First-principles data

r2SCAN meta-GGA gives interstitial N at the coincidence interface of Si-terminated NiSi2(111) with Ti-terminated TiN(111) (lowest-energy interstitial position, area per solute 0.88 nm², commensurate at 7:12 surface cells, twist angle of 10.9°, in-plane strains of -2.8% and -2.8% in TiN) (remark: not checked against measurements; an idealized interface, with no sites tried inside the TiN) a segregation energy relative to an interstitial site in bulk NiSi2 (negative = favourable) of -2.28 eV.
r2SCAN meta-GGA gives interstitial O at the Σ3 (111)[1-10] symmetric tilt grain boundary in fluorite NiSi2 (lowest-energy interstitial site, one solute atom per 0.88 nm²) (remark: not checked against measurements) a segregation energy relative to an interstitial site in bulk NiSi2 (negative = favourable) of -1.72 eV.